r2SCAN+rVV10 on r2SCAN geometries run on clean W(100) surface, one impact of a neutral 15 eV He atom, incident along the normal, on a line that passes 1.36 Å from W at the top and 1.23 Å from W 1.5 Å below the top, slab at 0 K, at the moment of the greatest force on the projectile (remark: not checked against measurements; one trajectory, not a mean) finished: potential energy relative to the slab at rest and the projectile at infinity = 11.36 eV
r2SCAN run on indium zinc oxide (amorphous, 1 In per 3 Zn), Zn atom (neighbours O at 1.93, 1.93, 2.00 and 2.00 Å; nearest metal Zn at 2.82 Å; 2.71 Å from the defect) at an O vacancy holding two H (charge +1; as two H on metals; the missing O was bonded to 4 Zn; nearest metals Zn at 1.7 Å, Zn at 2.0 Å, Zn at 2.5 Å, Zn at 3.2 Å and Zn at 3.5 Å) (remark: a learned potential made the glass; the structure isn't a minimum in HSE06; this form is never the stable one in HSE06) finished: s-orbital spin population in the atom's PAW sphere = -0.002 electrons, p component of the local spin magnetization in the PAW sphere = -0.002 electrons, d-orbital spin population in the atom's PAW sphere = 0.004 electrons
r2SCAN + T-matrix and Boltzmann transport run on ZnInGaO4 (indium gallium zinc oxide) (space group R3m), Al_In, ordered model, neutral, 1e20 defects/cm³, averaged over directions (remark: this method missed its lab check; the real, disordered material conducts heat much less well) finished: lattice thermal conductivity (LTC) at T = 200 K = 38.4 W/mK, lattice thermal conductivity (LTC) at T = 400 K = 16.3 W/mK, lattice thermal conductivity (LTC) at T = 600 K = 10.4 W/mK
DLPNO-CCSD(T)/CBS//B3LYP-D4 plus ωB97M-V/SMD solvation run on aqueous cleavage of the Si-N bond of SiH3-NHSiH3 (a cluster model of hydrogen-rich nitride or polysilazane) by F⁻, 3 further explicit waters, etchant at 1 mol/L, associative path (remark: this method missed its lab check; the change with temperature is unreliable; rough, as its top isn't a saddle; ωB97M-V's Si-N barriers are far below those from measured etch rates) finished: log10 k (Eyring, per bond, k in s⁻¹, 80 °C, 1 M etchant) = 0.1
a mean-field microkinetic model on RPBE//rev-vdW-DF2 (worse than guessing on published processes) run on thermal ALD of RuAl on Al-terminated RuAl(100) from Ru(EtCp)2, then Al(CH3)2Cl, then H2, doses: 10 Pa for 2 s then 100 Pa for 10 s then 100 Pa for 10 s, with 5 s purges (remark: this model missed its lab check; depends on steps whose barriers are unknown; the model has no sink for the precursor's carbon, so any that stays limits growth; the cycles deposit an excess of the co-reactant's metal; the co-reactant alone keeps depositing its own metal) finished: net number of Al atoms deposited per unit area per cycle at 300 °C = 2.5 atoms/nm², net number of Ru atoms deposited per unit area per cycle at 300 °C = 0.00 atoms/nm², net number of Al atoms deposited per unit area per cycle at 400 °C = 96 atoms/nm², net number of Ru atoms deposited per unit area per cycle at 400 °C = 0.00 atoms/nm²
HSE06-D3(BJ)//r2SCAN+rVV10 with a CCSD(T) cluster correction run on single-silanol-terminated (101) surface of α-cristobalite SiO2 with a hydroxyl density of 4.9 nm⁻², etch step (*O)3Si(OCH3) + H2O(g) → (*O)2Si(OCH3)(OH) + *OH (H2O breaking the Si-O back bond), 1.63 nm² cell (remark: r2SCAN+rVV10 missed its lab check on barriers) finished: Ea (from the adsorbed state) = 1.98 eV, transition state energy ETS referenced to the free reactants = 1.32 eV, Ea (reverse) = 0.61 eV
HSE06 run on α-Al2O3 (space group R-3c), Cl on O's site next to interstitial H, in its lowest form at each charge (remark: not checked against measurements) finished: lowest principal value of the defect elastic dipole, q = +2, Fermi energy at the valence-band maximum (expansion positive) = 14.7 eV, elastic dipole P_mid (intermediate eigenvalue, positive for outward expansion of the crystal), charge +2, EF = VBM = 20.1 eV, largest eigenvalue of the defect force-dipole tensor at charge +2, with the Fermi level at the valence band edge (positive when the defect expands the lattice) = 43.9 eV
optB88-vdW//rev-vdW-DF2 run on the reaction SiF2CH3* → SiFCH3* + F* on Ru/Si-terminated CsCl-type RuSi(110) (remark: not checked against measurements) finished: ΔEr (each adsorbed species calculated separately) = 0.51 eV
HSE06-D3(BJ) on r2SCAN+rVV10 geometries run on 3-layer stack of GaS in AbbA BccB AbbA stacking, sites lettered from the bottom, anions in capitals (remark: not checked against measurements) finished: electrostatic potential of the top vacuum region relative to the bottom one = 0.0 mV, vertical electric polarisation P_2D (upwards taken as positive) = 0.000 pC/m
HSE06 run on baddeleyite-type hafnia, C_O-C_O pair, charge +1, spin 1/2, on the O site with 3 Hf at a mean 2.08 Å and the O site with 3 Hf at a mean 2.08 Å, about C1 symmetry finished: sum of C atomic spin populations = 0.54 electrons, sum of Hf atomic spin populations = 0.29 electrons, sum of O atomic spin populations = 0.17 electrons
PBEsol run on rutile TiO2, (101) film at +2% biaxial strain, space group P1, the ideal rutile cell's axes, single domain at 0 K and fixed strain (remark: the same calculation in r2SCAN+rVV10 missed its lab check; undoped rutile TiO2 comes out much too soft) finished: mean static dielectric constant ε0 = 264, static relative permittivity along the film normal = 290, static relative permittivity along the a axis = 162, b-axis static dielectric constant = 157, static dielectric constant along c = 472
PBE0-D3(BJ)//ωB97X-D3(BJ) run on reactant complex of the gas-phase reaction CH3C(O)OH + Si(NH2)4 → NH3 + Si(NH2)3(OC(O)(CH3)), singlet; second reactant: a molecular model of an amino group; surface modeled: silicon nitride (remark: not checked against measurements) finished: H_rel (298 K, separated reactants as zero) = -51.4 kJ/mol
RPBE//rev-vdW-DF2 run on dissociation of adsorbed SiBr2I2 into SiBr2I* and I* on Si-terminated Mo3Si(110) (remark: the barrier may be too low, as DFT didn't follow the whole path; the saddle is mainly another motion than the bond's breaking) finished: forward activation barrier from the adsorbed reactant = 0.20 eV, TS energy vs. gas-phase reactant = -0.56 eV
optB86b-vdW on r2SCAN geometries run on TiC (space group Fm-3m), Ag migration by the vacancy mechanism, on C's site, paired with a vacancy of C, rich limits set by the pure elements or spontaneous vacancies, ignoring other compounds (remark: the same calculation in r2SCAN missed its lab check; diffusion in real samples may be far faster) finished: Ea for diffusion, equilibrium cv, Ti-rich = 2.93 eV, Ea for diffusion, equilibrium cv, C-rich = 3.79 eV
LAK on r2SCAN geometries run on In-Ga-Zn oxide (amorphous, 3:2:1 metal atomic ratio), O atom (bonded to 3 In and 1 Zn at 2.04 to 2.23 Å), defect-free, quenched sample 1 (remark: such values missed their lab check; a learned potential made the glass) finished: NQCC C_Q for ¹⁷O = 1.19 MHz
rev-vdW-DF2//r2SCAN+rVV10 run on Ti(NMe2)4 adsorbed on Si(100)-(2×1), with one F on each dimer atom, coverage 0.85 per nm², intact (remark: not checked against measurements; partly dissociated, with a bond stretched by over 18%; at best metastable, as a reacted form is lower in r2SCAN+rVV10) finished: adsorption energy (negative if bound) = -1.12 eV